Q: What does transition-state theory on HSE06-D3(BJ)//r²SCAN+rVV10 with a CCSD(T) cluster correction give for the reaction SiH3Cl(g) → SiH3* + Cl* (dissociative adsorption) at two bonded surface atoms (bare Si and bare Si) on otherwise H-covered Si(110) (1.25 nm² cell) (remark: r2SCAN+rVV10 missed its lab check on barriers)?
A: The log10(k/s⁻¹) from the adsorbed state at 800 °C is 10.8 and the log10(k/s⁻¹) from the adsorbed state at 1000 °C is 10.9.

Q: What does transition-state theory on r²SCAN+rVV10 give for the reaction O-H* + O-AlMe2* → (O)2AlMe* + CH4 (later ligand exchange; following O-H* + AlMe3 → O-AlMe2* + CH4; the grafted Al is bonded to one O and one OH of the surface) on non-crystalline InGaZnO4 with 6.9 surface OH per nm² (1.16 nm² cell) (remark: this method missed its lab check on barriers; one patch of a glass that a learned potential made)?
A: The log10 of the rate coefficient for crossing the barrier, in s⁻¹, at 100 °C is 0.6, the log10 of the rate coefficient for crossing the barrier, in s⁻¹, at 200 °C is 2.9, the log10 of the rate coefficient for crossing the barrier, in s⁻¹, at 300 °C is 4.3 and the log10 of the rate coefficient for crossing the barrier, in s⁻¹, at 400 °C is 5.4.

Task: estimate the transition-state theory on HSE06-D3(BJ)//r²SCAN+rVV10 result for the reaction O-H* + (O)2MoCl3* → (O)3MoCl2* + HCl (later ligand exchange; following O-H* + MoCl5 → O-MoCl4* + HCl and then O-H* + O-MoCl4* → (O)2MoCl3* + HCl; the grafted Mo is bonded to two O of the surface) on non-crystalline SiO2 with 4.1 surface OH per nm² (1.45 nm² cell) (remark: r2SCAN+rVV10 missed its lab check on barriers; one patch of a glass that a learned potential made; the products lie above the transition state).
Answer: log10 of the rate coefficient for crossing the barrier, in s⁻¹, at 100 °C -0.4, log10 of the rate coefficient for crossing the barrier, in s⁻¹, at 200 °C 2.1, log10 of the rate coefficient for crossing the barrier, in s⁻¹, at 300 °C 3.7 and log10 of the rate coefficient for crossing the barrier, in s⁻¹, at 400 °C 4.9

Q: What does transition-state theory on HSE06-D3(BJ)//r²SCAN+rVV10 give for the reaction N2H4(g) → N2H3* + H* (dissociative adsorption; N2H3 goes to the Al rest atom and H to the Al adatom) at an adatom and the nearest rest atom (bare Al and bare Al) on AlN (0001) surface, 2×2, Al adatoms, otherwise adsorbate-free (1.00 nm² cell) (remark: r2SCAN+rVV10 missed its lab check on barriers)?
A: The log10(k/s⁻¹) from the adsorbed state at 1100 °C is 10.9, the log10(k/s⁻¹) from the adsorbed state at 1350 °C is 11.4 and the log10(k/s⁻¹) from the adsorbed state at 1600 °C is 11.7.

Q: What does transition-state theory on RPBE//r²SCAN+rVV10 give for the reaction Cl* + H* → HCl(g) (recombinative desorption) at the two atoms of one dimer (Ge-Cl and Ge-H) on Ge-terminated Si(001)-(2×1), clean apart from the reaction site, with Ge as the top atomic layer (2.36 nm² cell) (remark: r2SCAN+rVV10 missed its lab check on barriers; the products lie above the transition state)?
A: The log10 of the rate coefficient for crossing the barrier, in s⁻¹, at 400 °C is 2.7, the log10 of the rate coefficient for crossing the barrier, in s⁻¹, at 600 °C is 5.1, the log10 of the rate coefficient for crossing the barrier, in s⁻¹, at 800 °C is 6.6 and the log10 of the rate coefficient for crossing the barrier, in s⁻¹, at 1000 °C is 7.7.

Task: estimate the transition-state theory on rev-vdW-DF2//r²SCAN+rVV10 result for the reaction AsH3(g) → AsH2* + H* (dissociative adsorption) at the two atoms of one dimer (bare Si and bare Si) on clean Si(001)-2×1, with one Sn atom in the nearest like top site that isn't bonded to the site (2.36 nm² cell) (remark: r2SCAN+rVV10 missed its lab check on barriers; the adsorbed state is at another site).
Answer: log10(k/s⁻¹) from the adsorbed state at 400 °C 8.6, log10(k/s⁻¹) from the adsorbed state at 600 °C 9.5, log10(k/s⁻¹) from the adsorbed state at 800 °C 10.1 and log10(k/s⁻¹) from the adsorbed state at 1000 °C 10.5

Task: estimate the transition-state theory on r²SCAN+rVV10 result for the reaction O-H* + HfCl4 → O-HfCl3* + HCl (first ligand exchange) on GaN(0001), with OH on three in four of the top Ga atoms and H2O on the rest (1.05 nm² cell) (remark: this method missed its lab check on barriers; other bonds change too; the polar slab has an unscreened field).
Answer: log10(k/s⁻¹) from the adsorbed state at 100 °C -1.9, log10(k/s⁻¹) from the adsorbed state at 200 °C 1.1, log10(k/s⁻¹) from the adsorbed state at 300 °C 3.1 and log10(k/s⁻¹) from the adsorbed state at 400 °C 4.5

Task: estimate the transition-state theory on rev-vdW-DF2//r²SCAN+rVV10 result for the etch step *ReO + *O → ReO2(g) (the Re is an adatom, and takes O from the terrace) on Re(0001) with 3.8×10¹⁴ O/cm² on its terrace (1.05 nm² cell) (remark: not checked against measurements; the products lie above the transition state).
Answer: log10 of the rate coefficient for barrier crossing in s⁻¹ at 25 °C 2.7, log10 of the rate coefficient for barrier crossing in s⁻¹ at 250 °C 6.8 and log10 of the rate coefficient for barrier crossing in s⁻¹ at 600 °C 9.0